{"compound": "GaAlAsSb", "space_group": "R3m, #160", "method": "PET-OMAD-S+D3(BJ) (machine-learned potential)", "GH [GPa]": 31.96, "VRH-averaged elastic modulus E [GPa]": 81.87, "single-crystal elastic constant C11 [GPa]": 111.4, "single-crystal elastic constant C12 [GPa]": 39.82, "single-crystal elastic constant C13 [GPa]": 34.60, "single-crystal elastic constant C33 [GPa]": 119.5}
{"compound": "Ge3Si3N8", "space_group": "Pm", "system": "-2% biaxial strain in the (001) plane", "method": "HSE06@PBE", "calculated band gap [eV]": 4.66}
{"compound": "CSi₇", "space_group": "Pm, #6", "method": "WC", "calculated band gap [eV]": 0.00}
{"compound": "SnGe₄SeTe₄", "space_group": "Cm, #8", "system": "under biaxial strain of +2% in the (010) plane, other dimensions fixed", "method": "PET-OMAD-S (machine-learned potential)", "strain-induced change in total energy [meV atom⁻¹]": 5.566, "mean in-plane stress (negative in compression) [GPa]": 1.600}